Computed values

Task: estimate the r²SCAN+rVV10 result for SnSe(100) (Pnma) covered by CdTe(111)A (F-43m), coincidence cell 2.
Answer: work of separation per unit area 0.391 J m-2, minimum atom–atom distance between film and substrate 2.99 Å and interface dipole barrier 0.242 eV

Q: What does r²SCAN+rVV10 give for KBr(100) (Fm-3m) covered by NaF(100) (Fm-3m)?
A: The work of separation per unit area is 0.214 J m-2, the minimum atom–atom distance between film and substrate is 2.83 Å and the interface dipole barrier is -0.787 eV.

Task: estimate the r²SCAN+rVV10 result for SrSnO3(001) (Pnma) covered by NdPt2(110) (Fd-3m), coincidence cell 2 (remark: this method failed a lab check: work of separation).
Answer: work of separation per unit area 2.45 J m-2

Q: What does r²SCAN+rVV10 give for RbTbS2(10-14) (R-3m) covered by KF(100) (Fm-3m)?
A: The work of separation per unit area is 0.420 J m-2, the minimum atom–atom distance between film and substrate is 2.25 Å and the interface dipole barrier is -1.79 eV.

Task: estimate the r²SCAN+rVV10 result for BaTe(100) (Fm-3m) covered by Al(100) (Fm-3m) (remark: this method failed a lab check: work of separation).
Answer: work of separation per unit area 0.548 J m-2

Task: estimate the r²SCAN+rVV10 result for CdTe(110) (F-43m) covered by Ca3GeO(001) (Imma).
Answer: work of separation per unit area 1.21 J m-2, minimum atom–atom distance between film and substrate 2.72 Å and interface dipole barrier -2.02 eV

Task: estimate the r²SCAN+rVV10 result for InGaN2(010) (Pmc21) [wurtzite (10-10)] covered by BN(0001) (P63/mmc).
Answer: work of separation per unit area 0.546 J m-2, minimum atom–atom distance between film and substrate 1.69 Å and interface dipole barrier 0.00107 eV

Q: What does r²SCAN+rVV10 give for SiGe(110) (F-43m) covered by Ge(110) (Fd-3m)?
A: The work of separation per unit area is 2.97 J m-2, the minimum atom–atom distance between film and substrate is 2.39 Å and the interface dipole barrier is 0.0340 eV.